Calculated properties

| Crystal | System | Method | Remark | ¹⁷O NMR quadrupolar coupling parameter C_Q [MHz] | Electric field gradient asymmetry parameter |
|---|---|---|---|---|---|
| amorphous InZnO_x (In/Zn = 5/1) | O atom (bonded to 4 In at 2.07 to 2.23 Å), non-defective cell, melt-quench realization 4 | DFT (r2SCAN) | such values missed their lab check; a learned potential made the glass | -3.01 | 0.42 |